Computed values

| crystal | system | functional | remark | result |
|---|---|---|---|---|
| a bilayer of α-In2Se3-type In2S3 (fourfold side down) on α-In2Se3-type In2S3 (fourfold side up) sliding from AcBbA BcCaB to AcBbA CaAbC stacking | at +4% biaxial strain, sites lettered from the bottom, anions in capitals | optB86b-vdW | not checked against measurements | lattice constant (fixed at the monolayer value under this strain) 4.038 Å; change in the electrostatic potential step (top vacuum minus bottom vacuum) -115.9 mV; switchable 2D polarisation (half the magnitude of the change in vertical dipole per unit area) 0.513 pC/m; ideal interlayer shear strength 443 MPa; 2D elastic tensor component C11 of one layer 59.5 N/m; 2D elastic tensor component C12 of one layer 21.6 N/m |
| bilayer of GaSe-type Ga2SSe (S-Ga-Ga-Se from the bottom) on GaSe-type Ga2SSe (Se-Ga-Ga-S from the bottom) sliding from AbbA BaaB to AbbA CbbC stacking | stacking sequence read from the bottom up, capital letters denote anions | optB86b-vdW | not checked against measurements | fixed lattice constant (a = a_monolayer) 3.684 Å |
| a bilayer of α-In2Se3-type In2Te3 (fourfold side down) on α-In2Se3-type In2Te3 (fourfold side up) sliding from AcBbA BcCaB to AcBbA CaAbC stacking | sites lettered from the bottom, anions in capitals | r²SCAN+rVV10 | not checked against measurements; a layer's own planes slip at some shifts, so it may keep its form only by symmetry | fixed lattice constant (a = a_monolayer) 4.324 Å; change in the electrostatic potential step (top vacuum minus bottom vacuum) 61.1 mV; switchable 2D polarisation (half the magnitude of the change in vertical dipole per unit area) 0.271 pC/m; interlayer binding energy per unit area 14.81 meV/Å^2; ideal interlayer shear strength 295 MPa |
| bilayer of GaSe-type GaInSe2 (Se-In-Ga-Se from the bottom) on ZrSe2 sliding from AbC AccA to AbC BaaB stacking | stacking order: bottom → top, anions: uppercase, in-plane lattices: strained to match | rev-vdW-DF2 | not checked against measurements | cell parameter a 3.834 Å; change in the electrostatic potential step (top vacuum minus bottom vacuum) -85.7 mV; switchable 2D polarisation (half the magnitude of the change in vertical dipole per unit area) 0.379 pC/m |